Formula & Symmetry & Functional & Result \\
\hline
sodium borofluoride (NaBF$_4$) & I$\bar{4}$2m & r2SCAN, for one domain at 0 K & magnitude of the longitudinal piezoelectric coefficient d$_{33}$ along c 0.0 pC/N \\
dipotassium tetratungstate (K$_2$W$_4$O$_{13}$) & P6 & r2SCAN, for one domain at 0 K & magnitude of the longitudinal piezoelectric coefficient d$_{33}$ along c 46.5 pC/N \\
SrAlSiN3 & Cc & r2SCAN, for one domain at 0 K & magnitude of the longitudinal piezoelectric coefficient d$_{33}$ along c 0.2 pC/N \\
LuCuS2 & R3m & r2SCAN, for one domain at 0 K & magnitude of the longitudinal piezoelectric coefficient d$_{33}$ along c 2.2 pC/N \\
LiBaBr3 & Cmcm & a symmetry test for piezoelectricity & magnitude of the longitudinal piezoelectric coefficient d$_{33}$ along c 0.0 pC/N; maximum thickness-mode coupling k_t² for longitudinal bulk acoustic waves 0.0 %; maximum longitudinal piezoelectric strain coefficient 0.0 pC/N; e$_{33}$,max 0.00 C m⁻²; maximum longitudinal piezoelectric voltage coefficient 0 mV m/N; hydrostatic piezoelectric charge coefficient 0.0 pC/N \\
Na$_6$CdTe$_4$ & P$\bar{4}$2m & r2SCAN+rVV10, for one domain at 0 K & magnitude of the longitudinal piezoelectric coefficient d$_{33}$ along c 0.0 pC/N \\
lithium zinc phosphide (LiZnP) & F$\bar{4}$3m & r2SCAN+rVV10, for one domain at 0 K & magnitude of the longitudinal piezoelectric coefficient d$_{33}$ along c 0.0 pC/N \\
Ba$_3$TiO$_5$ & Amm2 & r2SCAN, for one domain at 0 K & magnitude of the longitudinal piezoelectric coefficient d$_{33}$ along c 22.5 pC/N \\
potassium iodate (KIO$_3$) & Pc & r2SCAN, for one domain at 0 K & magnitude of the longitudinal piezoelectric coefficient d$_{33}$ along c 19.8 pC/N \\
LiNbMoO6 & R3 & r2SCAN, for one domain at 0 K & magnitude of the longitudinal piezoelectric coefficient d$_{33}$ along c 8.9 pC/N \\
Na$_4$Nb$_3$SbO$_{12}$ & R3c & r2SCAN, for one domain at 0 K & magnitude of the longitudinal piezoelectric coefficient d$_{33}$ along c 14.5 pC/N \\
lithium calcium orthosilicate (Li$_2$CaSiO$_4$) & I$\bar{4}$2m & PBEsol, for one domain at 0 K & magnitude of the longitudinal piezoelectric coefficient d$_{33}$ along c 0.0 pC/N \\